First-principles data

CaLaCuGaO5 (space group Cm)
functional: DFT-r2SCAN
formation energy: -2.5 eV/atom

YTiO3F (space group C2/m)
functional: DFT-r2SCAN
shear modulus: 42.7 GPa
Young's modulus: 111 GPa
Poisson ratio: 0.30
density: 4.16 g/cm³
hydrostatic bulk modulus: 81.7 GPa
universal anisotropy index: 1.4